formula	symmetry	system	method	result
Nb4S6TeSe	Pm	-	r2SCAN+D3(BJ)	mean distance between the niobium site and the 6 closest atoms 2.530 Å
tetragonal silver mercury gallium telluride AgHg₂GaTe₄	I-42m, #121	-2.25% biaxial strain in the (001) plane	HSE06 hybrid DFT	cell volume per atom 32.5 Å^3/atom
Hf4ZrSe10	-	sheet, +0.75% biaxial strain in its plane	HSE06 hybrid DFT	computed minimum direct band gap 2.095 eV
orthorhombic monochlorosilane	Cmc2₁, #36	-	HSE12	computed E_gap 7.26 eV
hexagonal silver germanide Ag₃Ge	P6₃/mmc, #194	-	WC	D(E) averaged from about 0.2 eV below to about 0.2 eV above EF 0.284 states/eV per atom
tetragonal manganese(II) sulfide	I-4m2, #119	-	r2SCAN meta-GGA	net magnetic moment μ 0.00 μ_B/atom
tetragonal Hf₂Ir₂Co₂GaAl	P-4m2, #115	-1.6% biaxial strain in the (001) plane	r2SCAN meta-GGA	D(E) averaged from about 0.2 eV below to about 0.2 eV above EF 0.248 states/eV per atom; spin polarization ratio near the Fermi energy 98.87 %; highest spin moment of any atom 1.233 Bohr magnetons
monoclinic magnesium aluminum phosphide Mg₃Al₂P₄	C2/c, #15	at 6 GPa	r2SCAN+D3(BJ)	strong-absorption onset (α = 10 μm⁻¹) 3.093 eV; reflectivity at 589 nm 28.84 %; refractive index at a wavelength of 589 nm 3.320; k (589 nm) 0.006; refractive index at a wavelength of 193 nm 1.784; k (193 nm) 2.943
monoclinic C₁₄H₂₄CoN₂O₁₅As₄	C2/c, #15	-	LDA+U	highest spin moment of any atom 2.690 Bohr magnetons
Sr2SBr2	R-3m	-	DFT-LDA	elastic stiffness c33 45.02 GPa; elastic stiffness c44 18.82 GPa; VRH Poisson's ratio 0.291
cubic strontium cobalt tungstate	Fm-3m, #225	-	r2SCAN meta-GGA	lattice parameter a 7.907 Å; ρ_calc 6.906 g/cm³; avg. NN distance rNN 2.109 Å
trigonal RaSb₂O₆	P-31m, #162	-	DFT (PBEsol)	cell volume per atom 16.3 Å^3/atom
tetragonal RbKH₂I₄	I422, #97	I422 order with 33% unlike pairs	DFT (PBEsol)	cell volume per atom 35.1 Å^3/atom
tetragonal intermetallic Ti₂CoAl₅	P4/mmm, #123	-	DFT (PBEsol)	bulk modulus B 125 GPa
rhombohedral calcium molybdenum tungsten oxide Ca₆MoWO₁₂	R-3, #148	+3% uniaxial strain along [11-20]	r2SCAN0	computed E_gap 5.11 eV
YNbIr2Sb2	Pmn21	-	PET-MAD-S 1.6 (machine-learned potential)	bulk modulus B 126 GPa